DFT results

At the optB86b-vdW level, Sr3NbFe2S9 (P-3m1) shows a net spin moment of 0.4 μB/atom.

At the PET-OMAD-S (machine-learned potential) level, YSc3In2N6 (Amm2) shows a lowest zone-center optical phonon frequency (negative if imaginary) of 119.1 cm-1.

At the MACE-MPA-0 (machine-learned potential) level, TiCuPt3Al (Amm2) shows a formation energy per atom of -0.7 eV per atom.

At the DFT (r2SCAN) level, Cd2Sn2SiO8 (C2/m) (at 5 GPa) shows an a of 12.59 Å, a lattice constant b of 3.089 Å, a lattice constant c of 9.924 Å, a density of 6.417 g/cm³, a ⟨dNN⟩ of 1.935 Å and a smallest first-neighbour distance of tin of 1.956 Å.

According to HISS, TaVTi2Se8 (P-1) (on the lattice of TaVSn2Se8) has a net spin moment of 0.2 μB/atom.

At the PET-OMat-S (machine-learned potential) level, KFeO3 (Pm-3m) shows a V/N of 12 Å3/atom.

At the r2SCAN+rVV10 level, B2S2O9 (C2) (+1% biaxial strain in the (001) plane) shows an average electron effective mass of 0.61 mₑ.

At the DSH level, InGa5P2As4 (Pm) (+1.2% biaxial strain in the (001) plane) shows a calculated minimum direct energy gap of 1.365 eV.